crystal; symmetry; theory; result; experiment
TiNi; #147; DFT (r2SCAN); "mass density 6.64 g/cm^3; density of states at the Fermi energy 0.75 per eV per atom"; TiNi (phase not stated): density 6.5 g/cm³ (shape-memory alloy)
ordered CsI0.8Br0.2; #44; r²SCAN+rVV10; magnetic moment 0.00 μ_B/atom; -
NaPbIF2; #11; HSE06+D3; magnetic moment 0.00 μ_B/atom; -
ordered ZrSe0.5S1.5; #164; hybrid DFT (HSE06); theoretical smallest direct band-gap energy Eg,dir 1.56 eV; -
CsNa2BO3; #59; DFT (r2SCAN); "mass density 3.93 g/cm^3; ΔE vs. competing phases -16 meV atom⁻¹; cohesive energy 4.63 eV atom⁻¹"; -
LiLuRhPt; #216; DFT (r2SCAN); magnetic moment 0.00 μ_B/atom; -
Sr2ZnGe2O7; P-421m; r²SCANh; ΔHf -2.41 eV atom⁻¹; -
SrPt2Ge2; I4/mmm; DFT (r2SCAN); magnetic moment 0.00 μ_B/atom; -